Formula, Case, Theory, Remark, C 1s core-level shift (CLS) referenced to the C atom with 3 H and one C as neighbors in an isolated GaEt3 molecule [eV], Initial-state part of the C 1s shift (relative to C bonded to 3 H and C in gaseous GaEt3) [eV], Final-state (screening) part of the C 1s shift (relative to C bonded to 3 H and C in gaseous GaEt3) [eV]
α-cristobalite SiO2(101) with 4.9 single silanols per nm², "C atom (in C4H10Ga; bonded to 3 H and C; one of 2 alike) of the adsorbed product of the step O-H* + GaEt3 → O-GaEt2* + C2H6, coverage 0.61 per nm²", r2SCAN ΔSCF on r2SCAN+rVV10 geometries, not checked against measurements; the product may have lower forms, -0.47, 0.20, -0.67